DFT results

| compound | symmetry | method | gallium 4s occupation number per atom | VBM-referenced center of mass of the occupied Ga 4s partial DOS [eV] | gallium 4p occupation number per atom | arsenic 4s occupation number per atom | VBM-referenced center of mass of the occupied As 4s partial DOS [eV] | arsenic 4p occupation number per atom |
|---|---|---|---|---|---|---|---|---|
| As6 Ca5 Ga2 | Pbam | r2SCAN meta-GGA | 1.1 | -7.37 | 2.0 | 1.7 | -10.59 | 4.3 |